Computed values

DFT-r2SCAN run on gallium arsenide, pair made of the lithium interstitial and magnesium at the gallium position (Li_i–Mg_Ga), in the q = 0 charge state (remark: such values missed their lab check, which had only other elements; one k-point can split like atoms by about 0.3 eV) finished: ΔEB(Ga 2p) relative to the perfect crystal (initial state, mean of 4 atoms 3.3 Å from the defect centre) = 0.06 eV, Ga 2p EB(defective) − EB(pristine) in the initial-state picture for an atom 4.4 Å from the defect centre = 0.15 eV, ΔEB(Ga 2p) relative to the perfect crystal (initial state, mean of 3 atoms 5.1 Å from the defect centre) = -0.12 eV, ΔEB(Ga 2p) relative to the perfect crystal (initial state, mean of 2 atoms 5.9 Å from the defect centre) = 0.15 eV
DFT-r2SCAN run on beta-gallium oxide (space group C2/m), pair made of tin at the gallium position and carbon at the oxygen position (SnGa–CO), q = -1, sites: O (4 Ga at 1.87–2.07 Å) and Ga (6 O at 1.94–2.07 Å) (remark: such values missed their lab check, which had only other elements) finished: Ga 2p EB(defective) − EB(pristine) in the initial-state picture for an atom 2.3 Å from the defect centre = -0.87 eV, Ga 2p EB(defective) − EB(pristine) in the initial-state picture for an atom 2.4 Å from the defect centre = -0.74 eV, Ga 2p EB(defective) − EB(pristine) in the initial-state picture for an atom 2.5 Å from the defect centre = -0.97 eV